First-principles data

Crystal  Symmetry  System  Functional  Result
calcite LuBO3  R-3c  temperature: 300  r²SCAN  highest principal lattice thermal conductivity (LTC) at 300 K from an r2SCAN phonon BTE calculation 9.46 W/m·K; average LTC at 300 K excluding isotope scattering, from r2SCAN Boltzmann transport calculations 9.02 W/m·K; four-phonon contribution to the total scattering rate of heat-carrying phonons at 300 K (BTE, r2SCAN) 4.7 %; cutoff MFP giving half of the total lattice thermal conductivity at 300 K by the BTE with the r2SCAN meta-GGA 51.8 nm; a-axis lattice thermal conductivity at 300 K (r2SCAN, phonon BTE) 8.60 W/m·K; lattice thermal conductivity along the b axis at 300 K (BTE, r2SCAN) 8.60 W/m·K
Zn3GaAl4  R-3m  -  r²SCAN  volume 15.5 A^3/atom